DFT results

B1 InN, (001) slab, t_film = 11.6 Å; PBEsol; calculated E_gap: 0.0 eV [observed: bulk InN (phase not stated): band gap = 0.7 eV (typical value)]
VN (F-43m, No. 216), (110) slab, t_film = 13.8 Å; LDA; calculated E_gap: 0.0 eV [observed: bulk VN (NaCl type, Fm-3m): band gap = 0 eV (a metal, no gap)]